Simulation summary

* Pd2ScY (Fm-3m), (110) slab, 4.8 Å thick film: PBEsol workfunction 3.13 eV
* ordered AlP0.4Sb0.6 (I-4m2), (100) slab, 4.2 Å thick film: HSE12s (remark: doubtful: it includes the strain energy of another functional's geometry) specific surface energy 0.58 J/m^2
* Ru5TaTi4 (P4/mmm), (101) slab, 12.0 Å thick film: HISS calculated energy band gap 0.00 eV
* ordered ScHf1.5Zr0.5Al3 (Imm2): HSE06 (remark: doubtful: it includes the strain energy of another functional's geometry) heat of formation -0.42 eV per atom